Computed values

Within r2SCAN-D4//ωB97X-D3(BJ), the gas-phase ion-pair formation e⁻ + HNEt2 → CH3CHNHCH2CH3⁺ + H⁻ + e⁻ (parent molecule: diethylamine) (remark: not checked against measurements) is found to have a thermochemical threshold energy at 0 K of 8.28 eV.
the unimolecular decomposition of CF3CH2CF3(g) to CF3CHCF3(g) and H(g) (parent molecule: 1,1,1,3,3,3-hexafluoropropane) was studied in ωB97M-V//ωB97X-D3(BJ) (remark: not checked against measurements), where its bond dissociation energy at 0 K equals 4.48 eV.
A Ga atom (bonded to 4 O; 3.72 Å from the defect) at an O vacancy holding one H (charge +1; as H on metal; the missing O was bonded to 2 In and 2 Zn; nearest metals Zn at 1.8 Å, In at 2.2 Å, Zn at 2.6 Å, In at 3.1 Å and Ga at 3.1 Å) in amorphous InGaZnO_x (In/Ga/Zn molar ratio 3/1/1) was studied in HSE06 on r2SCAN geometries (remark: such values missed their lab check; a learned potential made the glass), where its quadrupole coupling C_Q of ⁷¹Ga equals 26.5 MHz.
the gas-phase reaction Rh(Me-amd)(CO)2 + H2 → RhH(CO)2 + HMe-amd (Me-amd: N,N'-dimethylacetamidinato) was studied in ωB97M(2)//PBE0-D3(BJ) (remark: not checked against measurements), where its reaction enthalpy at 298 K equals 143.4 kJ/mol.
A Ga atom (bonded to 5 O; to 4 O without the defect; 3.59 Å from the defect) at interstitial H (charge -1; as H on metal; nearest metals In at 1.9 Å, In at 1.9 Å, Ga at 3.2 Å, Ga at 3.2 Å and Zn at 3.3 Å) in a-InGaZnO4 at a low density of 4.75 g/cm³ was studied in HSE06 on r2SCAN geometries (remark: such values missed their lab check; a learned potential made the glass; usually not the lowest form at this charge; includes a lasting rearrangement of the glass), where its quadrupole coupling C_Q of ⁷¹Ga equals 11.5 MHz.
Within r2SCAN+rVV10 on rev-vdW-DF2 geometries, an ordered monolayer of the alkyne C12H5F17 (Si-H* + R-C≡CH → Si-CH=CHR*, R = 1H,1H,2H,2H-perfluorodecyl) on H-terminated Si(100)-(2×1) (one H per dimer atom) (2-molecule cell, 2.26 molecules/nm²) (remark: this kind of calculation missed its lab check; such changes were mostly too negative) is found to have a change in work function on coating (the step in the vacuum level, with no band bending) of 0.50 eV.
Within RPBE//rev-vdW-DF2, the B-transfer step from adsorbed BBB to the Rh(111) surface, BBB* → B2* + B* (remark: not checked against measurements) is found to have a reaction energy (each species adsorbed separately) of 0.13 eV.
an isolated C⁰–Mg⁰ atom pair (collision treated classically, repulsive wall only, lowest state found, as a function of relative translational energy) was studied in scalar-relativistic ωB97M-V (remark: not checked against measurements), where its momentum-transfer cross section (at 100 eV) equals 1.69 Å², its momentum-transfer cross section (at 300 eV) equals 0.831 Å², its momentum-transfer cross section (at 1000 eV) equals 0.339 Å² and its momentum-transfer cross section (at 3000 eV) equals 0.116 Å².
The 99 O atoms in amorphous InGaZnO_x (In/Ga/Zn molar ratio 1/2/1) (quenched, defect-free, sample ID 4) was studied in DFT-r2SCAN (remark: not checked against measurements; a learned potential made the glass), where its mean initial-state O 1s binding-energy shift (of the 6 bonded to 3 In and 1 Ga, relative to the mean of all) equals 0.21 eV, its mean initial-state O 1s binding-energy shift (of the 19 bonded to 1 In and 2 Ga, relative to the mean of all) equals -0.04 eV, its mean initial-state O 1s binding-energy shift (of the 5 bonded to 1 In, 2 Ga and 1 Zn, relative to the mean of all) equals 0.07 eV, its mean initial-state O 1s binding-energy shift (of the 6 bonded to 1 In, 1 Ga and 1 Zn, relative to the mean of all) equals -0.24 eV and its mean initial-state O 1s binding-energy shift (of the 3 bonded to 1 In, 1 Ga and 2 Zn, relative to the mean of all) equals -0.03 eV.
Within HSE06-D3(BJ)//r2SCAN+rVV10, the reaction [C6H13S]* + HfCp(NMe2)3 → NMe2* + [C6H13S]Hf(C5H5)(NMe2)2 (HfCp(NMe2)3 = (cyclopentadienyl)tris(dimethylamido)hafnium) at a full inhibitor layer of hexanethiol (bound by HexSH + OH* → C6H13S* + H2O; 4.2 per nm²) on amorphous HfO2 with 6.7 OH per 100 Å² of surface (supercell area of 1.19 nm²) (remark: not checked against measurements; a higher saddle may lie on the way; from a constrained structure, not a true saddle; one patch of a glass that a learned potential made) is found to have a transition-state energy (relative to the separated reactants) of 2.19 eV and an activation barrier (from the adsorbed state) of 2.91 eV.
Within ωB97M-V/SMD//B3LYP-D4 with no outer waters, [SbF5(OH)]⁻(aq) (geometry: octahedral, multiplicity: 1) is found to have an intrinsic atomic orbital charge on Sb of 2.63 e, a mean intrinsic atomic orbital charge per F ligand of -0.63 e, an intrinsic atomic orbital charge on the hydroxide ligand of -0.48 e and an intrinsic atomic orbital charge on the most positive H of 0.419 e.
A surface O atom (bonded to 3 Sn; 1.3 Å below the surface's top heavy atom; one of 12 alike) of bare rutile SnO2(110) was studied in r2SCAN on r2SCAN+rVV10 geometries, where its Bader charge of O (ground state) equals -1.24 e and its Bader charge of O (with the core hole, counting its charge) equals -0.79 e.